Crystal  Space group  Case  Theory  Remark  Result
Al(N(CH3)2)2 + TiF4 → Al(N(CH3)2)2F + TiF3 (all species adsorbed, γ-TiAl(110), Al termination)  -  -  r²SCAN+rVV10//rev-vdW-DF2  this method puts whole depositions too far uphill; the energy of spin polarization is rev-vdW-DF2's; the slab's lower magnetic state isn't used  reaction energy with each species adsorbed separately 0.41 eV
monoclinic ZrO2  P21/c  interstitial Zr, charge +4  r2SCAN  such values missed their lab check  oxygen 1s initial-state core-level shift (CLS) in binding energy with respect to the pristine crystal, for the one atom with the lower value among 2 inequivalent types 2.0 Å from the center of the defect 1.36 eV; O 1s BE shift vs. defect-free bulk in the initial-state approximation (single atom 2.0 Å from the defect centre, higher-valued of 2 environments at this distance) 1.66 eV; oxygen 1s initial-state core-level shift (CLS) in binding energy with respect to the pristine crystal, for the one atom with the lower value among 2 inequivalent types 2.1 Å from the center of the defect 0.96 eV; O 1s BE shift vs. defect-free bulk in the initial-state approximation (single atom 2.1 Å from the defect centre, higher-valued of 2 environments at this distance) 1.10 eV; initial-state chemical shift of the oxygen 1s binding energy for one atom 2.2 Å from the centre of the defect, referenced to the perfect lattice 1.12 eV; initial-state chemical shift of the oxygen 1s binding energy for one atom 2.4 Å from the centre of the defect, referenced to the perfect lattice 0.93 eV
zinc-blende GaAs  -  O_As, defect charge -1, O in a relaxed off-site position, scattering by free carriers excluded, 1e20 defects per cm³  PBEsol (partly with r²SCAN force constants) + T-matrix and Boltzmann transport  the same calculation in r2SCAN missed its lab check on dopants that give free carriers; the defect's scattering is probably a little low; from a small supercell, whose images affect the defect strongly; rough, as an atom is too loosely held to be harmonic  lattice thermal conductivity suppression (1 − κ_L/κ_L,0) at room temperature 68 %; extra thermal resistivity at room temperature 59 m K/kW
O/TiN(111) (1 ML in bulk-continuation N sites, 1/3 of the O present as OH)  -  surface O atom (bonded to 3 Ti, and to Hf of the adsorbate; 0.2 Å above the adsorbate-free surface's top heavy atom) beside intact adsorbed HfI4, adsorbed at an areal density of 1.08/nm²  RPBE ΔSCF on r²SCAN+rVV10 geometries  its lab check passed, but had no case like this; an idealized termination  O 1s BE (vs. E_F, one-point calibration to experiment) 531.19 eV
clean (001) surface of C54-TiSi2  -  reaction [C5H7O2]* + Ru(tmm)(CO)3 → [C5H7O2]Ru(tmm)(CO)2* + CO (Ru(tmm)(CO)3 = tricarbonyl(trimethylenemethane)ruthenium) at a full inhibitor layer of acetylacetone (enol) (bound by Hacac → C5H7O2* + H*; 2.6 per nm²), 1.57 nm² supercell  optB88-vdW//r²SCAN+rVV10  not checked against measurements; a higher saddle may lie on the way; from a constrained structure, not a true saddle; the slab has a lower form  ΔE_TS (vs. separated reactants) 2.01 eV; activation energy from the adsorbed state 2.66 eV
InPd3  Pm-3m  -  RPBE + Boltzmann transport  the same calculation in r2SCAN missed its lab check  resistivity due to electron-phonon scattering at 295 K 12.2 μΩ-cm; resistivity due to electron-phonon scattering at 373 K 15.6 μΩ-cm; resistivity due to electron-phonon scattering at 673 K 27.6 μΩ-cm
polar o-phase of Hf0.5Zr0.5O2 (space group Pca2_1) doped with W at 12.5% of cation sites and charge-balanced by vacancies on 6.25% of cation sites  -  zero stress, single Zr14Hf12W4O64 SQS, homogeneous polarization switching via Pbcm, O ions crossing the cation planes  PBEsol  not checked against measurements; the polar phase is strongly distorted  ferroelectric switching energy barrier 180.7 meV per formula unit; energy of the switched state referenced to the as-built state, dopants staying on the same sites 0.4 meV per formula unit; switched charge density along c divided by two (P_s) 83.1 μC/cm²
gaseous SiMe3(OEt)  -  name: ethoxytrimethylsilane  PBE0-D3(BJ)//ωB97X-D3(BJ)  not checked against measurements  vertical ionization energy 9.36 eV; adiabatic ionization energy 8.95 eV
Pca21-phase HfO2 doped with 3.12% La and 3.12% Al (cation-site basis) and containing 1.56% compensating O vacancies (O-site basis)  -  zero stress, one Hf30LaAlO63 special quasirandom structure (SQS)  r²SCAN+rVV10  -  mass density 10.223 g/cm³; ω_eff of the polar phonons 305 1/cm
amorphous phase of In-Ga-Zn-O with 4:1:1 cation stoichiometry  -  Zn atom (with a share of the trapped electrons; neighbours O at 1.93, 1.94 and 2.15 Å; nearest metal In at 2.64 Å; 1.76 Å from the defect) at an O vacancy holding one H (charge -1; as H on metal; the missing O was bonded to 2 In, 1 Ga and 1 Zn; nearest metals Zn at 1.8 Å, In at 1.8 Å, Zn at 2.5 Å, In at 2.7 Å and In at 3.5 Å)  HSE06 ΔSCF on r²SCAN geometries  not checked against measurements; a learned potential made the glass; it may ionize in a larger cell; metals trap two of the electrons, and in HSE06 such forms are almost never as stable as charge +1; without the cell's charged background, about 0.2 eV higher per unit of positive charge  core-electron binding energy shift ΔCEBE of Zn 2p from the Zn mean in the defect-free film -0.26 eV
gas-phase dissociative ionization e⁻ + InMe3(SMe2) → InMe2(SMe2) + CH3⁺ + 2 e⁻  -  -  r²SCAN-D4//ωB97X-D3(BJ)  not checked against measurements  thermodynamic threshold energy at 0 K 12.66 eV
decomposition of surface-bound CCCHCHCHCC to surface-bound CCCHCCHCC and hydrogen adatom on Ru(10-15)  -  -  optB88-vdW//rev-vdW-DF2  the same calculation in rev-vdW-DF2 missed its lab check  forward activation barrier from the adsorbed reactant 1.45 eV